compound	space group	system	functional	remark	result
acac ligand detachment from Mo(acac)3* to give Mo(acac)2* + acac* on Mo(110) with H preadsorbed at 9.1 × 10¹⁴ atoms/cm²	-	1.75 nm² cell, acac: acetylacetonate	harmonic transition-state theory on r2SCAN+rVV10//rev-vdW-DF2	the same calculation in rev-vdW-DF2 missed its lab check on clean surfaces' barriers; may be too fast, as any rise to the separated fragments isn't counted	log10 of the forward rate constant in s⁻¹ at 200 °C 8.0; log10 of the forward rate constant in s⁻¹ at 300 °C 8.9; log10 of the forward rate constant in s⁻¹ at 400 °C 9.5; log10 of the reactive uptake coefficient at 300 °C, excluding site blocking by the layer 0.0
antipolar orthorhombic (Pbca) Hf<sub>0.5</sub>Zr<sub>0.5</sub>O<sub>2</sub> doped with 3.12 cat.% Sr, charge-compensated by oxygen vacancies on 1.56% of the O sites	-	in-plane cell vectors of the polar phase's (111) plane scaled by +2% biaxial strain, own orientation of lowest energy, one special quasi-random Zr<sub>16</sub>Hf<sub>15</sub>SrO<sub>63</sub> cell	r2SCAN+rVV10	not checked against measurements	theoretical VBM–CBM gap (counting any defect levels) 4.30 eV
SiH<sub>3</sub>SiH<sub>2</sub> adsorbed on Si-terminated NiSi<sub>2</sub>(111) precovered with 8.7 Cl per nm²	-	simulation cell of 1.15 nm² in the surface plane	RPBE//rev-vdW-DF2	the same calculation in rev-vdW-DF2 missed its lab check on clean surfaces; the surface itself rearranges; the layer rearranges into a higher form than its reference, and a lower one may exist	formation energy with SiH<sub>4</sub>(g) and H<sub>2</sub>(g) as reference states 1.99 eV; ΔΔE_ads vs. clean surface (positive = weaker binding) 2.13 eV
single Co adatom on Ta(110) with Sb in a quarter of its top layer	-	-	transition-state theory on PBEsol with r2SCAN+rVV10's prefactor	not checked against measurements; the adatom is metastable, as it's lower once it enters or rearranges the surface; the adatom is partly embedded, or the surface buckles under it; functionals disagree on its spin; the added element's arrangement is assumed	adatom hop rate per path along the easy diffusion direction at 25 °C 0.0010 s⁻¹; adatom hop rate per path along the easy diffusion direction at 100 °C 1.5 s⁻¹; adatom hop rate per path along the easy diffusion direction at 250 °C 5600 s⁻¹; adatom hop rate per path along the easy diffusion direction at 400 °C 550000 s⁻¹
CdTe	-	Ru<sub>i</sub> defect	HSE	a lower state may be missing; spin-orbit coupling matters here, and is left out; less sure for a partly filled d or f shell; a charge may not be stable; this method missed its lab check	(+2/+1) double donor level above the valence band 0.28 eV; (+2/+1) double donor level below the conduction band 1.29 eV
Ta<sub>5</sub>N<sub>6</sub>	P6<sub>3</sub>/mcm	La<sub>i</sub> defect	RPBE on r2SCAN geometries	not checked against measurements	dissolution energy of La, referenced to bulk La 2.49 eV
amorphous oxide of In and Zn in the atomic ratio 2:1	-	Zn atom (bonded to 4 O at 1.95 to 2.05 Å), pristine structure from quench run 5	r²SCAN	such values missed their lab check; a learned potential made the glass	⁶⁷Zn quadrupole coupling constant (C_Q) 12.8 MHz; asymmetry η<sub>Q</sub> of the quadrupole coupling tensor 0.84
W at the coincidence interface of Rh(111) with bcc Ta(110)	-	one solute atom per 0.75 nm², matched at 6:5 surface cells, rotated by 19.5°, Ta strained by -0.4% and -2.4%	r²SCAN	this method missed its lab check; an idealized interface, with no sites tried inside the Ta; the host has moments that may be an artifact; the conductor would break within itself first	Rice-Wang strengthening energy per solute atom (positive = strengthening, negative = embrittling), solute remaining on the Ta surface 2.91 eV; change in work of separation per unit area (solute on the Ta fracture surface) 0.62 J/m²
quartz (SiO<sub>2</sub>)	P3<sub>2</sub>21	(Zr<sub>Si</sub>–Hf<sub>Si</sub>) defect complex, charge -1, spin 1/2, about C1 symmetry, nucleus: Hf with 4 O at 1.92 to 1.95 Å, part of the defect, 3.06 Å from the atom with the most spin	r2SCAN on HSE06 geometries	hardly checked against measurements for such a metal; a lower, rearranged state exists; the isotropic part lacks core polarization	isotropic hyperfine coupling constant of ¹⁷⁷Hf 140 MHz; dipolar ¹⁷⁷Hf hyperfine coupling constant T (A∥ = a<sub>iso</sub> + 2T) 14.0 MHz
(-111)-oriented hydroxylated monoclinic HfO<sub>2</sub> with 2.3 terminal OH per nm² and 2.3 bridging OH per nm²	-	recoil ejection of H from the surface, outward normal impulse on an outermost hydrogen atom bound to 1 surface oxygen atom, 1.31 nm² simulation cell at 0 K	r2SCAN+rVV10 on r2SCAN geometries	not checked against measurements	energy cost of removing a neutral hydrogen atom with all atomic positions fixed 5.07 eV
interstitial O near the interface of Al2O3 on Si(001)	-	5.2 Å into the amorphous Al2O3 from interface 2, the lower (001) face of Si against Al2O3, bonded to 2 Al + 1 O at charge 0, bonded to 3 Al at charge -2, Fermi level at the VBM of Si, against O2 molecules	HSE	one site in one model; not checked against measurements	E<sub>form</sub>(q = 0) 0.36 eV
freestanding ZrO<sub>2</sub> membrane with (101) faces and 6 cation layers, derived from the tetragonal P42/nmc polymorph	-	hkl for a 3.6 × 3.6 × 5.2 Å cell, adsorbate-free, 1 Zr → Mg substitution + 1 O vacancy per 45 Å² cell, Mg in cation layer 2 (surface = 1)	PBEsol on r2SCAN+rVV10 geometries	not checked against measurements	solution energy of Mg taking up rock-salt MgO and giving off monoclinic ZrO<sub>2</sub> 0.142 eV per Mg; doping-induced change in the vacuum level difference (dopant-side surface minus opposite surface) -0.89 eV
O migration toward the interior of IrAl at its Al/Ir-terminated (110) facet	-	5.9 oxygen adatoms per square nanometer (3 per cell), all left on the surface but the most weakly bound, which moves from its best buried site no deeper than 2.15 Å to its best site 2.15 to 4.3 Å deep	BEEF-vdW on rescaled rev-vdW-DF2 geometries	not checked against measurements; metastable, as a structure with another adatom moved lies lower; the saddle leads to a state with another adatom moved; not the effective barrier, as the route passes a lower minimum that would trap the atom	transition-state energy relative to the initial state, excluding zero-point energy 1.72 eV
polar Pca2₁ phase of Hf<sub>0.5</sub>Zr<sub>0.5</sub>O<sub>2</sub> with 3.12 cat.% Be and compensating vacancies on 1.56% of O sites	-	Zr<sub>16</sub>Hf<sub>15</sub>BeO<sub>63</sub> SQS (one configuration), (001) film strained biaxially by +2%, collective polarization reversal with role reversal of polar and spacer layers	r2SCAN+rVV10	not checked against measurements	energy of the switched state relative to the initial state, with the dopant sites unchanged -4.9 meV per formula unit; spontaneous polarisation along c, taken as half the switched charge 40.7 μC/cm²
NiSi	Pnma	Bi<sub>Ni</sub> defect	r²SCAN	not checked against measurements	heat of solution of bismuth (references: bulk Bi and bulk Ni) 6.56 eV
Mn substituting for Al at the Σ11 (113)[1-10] symmetric tilt grain boundary of L1₂ Al<sub>3</sub>Sc	-	solute coverage 1.81 atoms/nm²	LDA	-	magnetic moment of the Mn solute 2.97 μB
monoclinic ZrO2	P21/c	Ti on Zr's site next to interstitial O, charge 0	r²SCAN	-	net atomic charge from Bader analysis for one O atom 2.7 Å from the center of the defect -1.21 e; net atomic charge from Bader analysis for one O atom 2.9 Å from the center of the defect -1.27 e; net atomic charge from Bader analysis for one Zr atom 3.0 Å from the center of the defect 2.65 e; net atomic charge from Bader analysis for one O atom 3.1 Å from the center of the defect -1.30 e; net atomic charge from Bader analysis for one Zr atom 3.2 Å from the center of the defect 2.67 e; net atomic charge from Bader analysis for one O atom 3.2 Å from the center of the defect -1.29 e
Ru-covered RuAl(110) surface with Al/Ru termination (atomic Ru adlayer)	-	simulation cell of 1.01 nm² in the surface plane	r2SCAN+rVV10//rev-vdW-DF2	not checked against measurements; the slab's lower magnetic state isn't used	adsorbate formation energy averaged over the layer, 1.0 nm⁻², taking Ru(s) as the zero of energy for Ru 1.58 eV; adsorbate formation energy averaged over the layer, 15.8 nm⁻², taking Ru(s) as the zero of energy for Ru 0.48 eV; adsorbate formation energy averaged over the layer, 16.8 nm⁻², taking Ru(s) as the zero of energy for Ru 0.49 eV
Al8SbAs7	F-43m	Zr on Al's site, an ordered alloy, on the 16e site with 4 As neighbours at a mean 2.48 Å	HSE	this method missed its lab check on levels	ZPL energy for hole capture by the 0 charge state 1.11 eV; lattice relaxation energy for hole capture by the 0 charge state 0.12 eV; mean energy of the phonons coupled to hole capture by a centre of charge 0 38 meV; lower bound on the Huang–Rhys factor S for hole capture in charge state 0 3.2; classical nonradiative hole-trapping barrier (defect charge 0 before capture) 2.03 eV; emission peak energy for radiative hole capture in charge state 0 0.99 eV
clean InAs (110)	-	reaction Zn(C2H5)2(g) → ZnC2H5* + C2H5* (dissociative adsorption; ZnC2H5 goes to the As atom and C2H5 to the In atom) at two bonded surface atoms (bare In and bare As), 1.57 nm² slab cell	transition-state theory on rev-vdW-DF2//r2SCAN+rVV10	r2SCAN+rVV10 missed its lab check on barriers	common logarithm of the rate constant in s⁻¹ for the adsorbed reactant to cross the barrier at 400 °C 9.1; common logarithm of the rate constant in s⁻¹ for the adsorbed reactant to cross the barrier at 550 °C 9.7; common logarithm of the rate constant in s⁻¹ for the adsorbed reactant to cross the barrier at 700 °C 10.1
acid dissociation [Co(CH<sub>2</sub>N<sub>5</sub>)(H<sub>2</sub>O)<sub>5</sub>]²⁺ ⇌ [Co(CH<sub>2</sub>N<sub>5</sub>)(OH)(H<sub>2</sub>O)<sub>4</sub>]⁺ + H⁺ in water	-	ligand, in any protonation state: 5-aminotetrazolate	PBE0-D3(BJ)/SMD//B3LYP-D4 with no outer waters and a literature proton hydration energy	the same calculation in ωB97M-V/SMD missed its lab check; the method's mean absolute error on like measurements is 4.1 log units; a ligand is largely a radical, so the oxidation state is only formal; a structure keeps a stray imaginary mode	acid dissociation constant (pKa) at 25 °C 11.1
gaseous GaMe2(NEtMe)	-	name: (ethylmethylamido)dimethylgallium	binary-encounter-Bethe (BEB) theory on G0W0 levels//ωB97X-D3(BJ)	not checked against measurements	total ionisation cross section σ<sub>ion</sub> for 70 eV electrons 21.4 Å²; total ionisation cross section σ<sub>ion</sub> for 100 eV electrons 20.8 Å²; total ionisation cross section σ<sub>ion</sub> for 200 eV electrons 16.6 Å²; total ionisation cross section σ<sub>ion</sub> for 500 eV electrons 9.95 Å²; total ionisation cross section σ<sub>ion</sub> for 1000 eV electrons 6.12 Å²
NaCl-type ZnS with Cd substituting 41.7% of the cations	-	zero stress, one Zn<sub>28</sub>Cd<sub>20</sub>S<sub>48</sub> special quasirandom structure (SQS)	HSE06 on r2SCAN+rVV10 geometries	this method missed its lab check	theoretical VBM–CBM gap (counting any defect levels) 2.07 eV
otherwise clean AlN(10-10) surface	-	reaction GaCl3(g) + NH2* → NH(GaCl2)* + HCl(g) (exchange with a surface group; the two bonds swap partners) at a surface Al atom, H adsorbed on a neighbouring N atom, 1.23 nm² slab cell	RPBE//r2SCAN+rVV10	not checked against measurements; the reference surface relaxed to a lower form; the surface rearranged as it relaxed	binding energy before reaction (negative if bound) -2.32 eV; net reaction energy including product desorption, from separated reactants to separated products -0.37 eV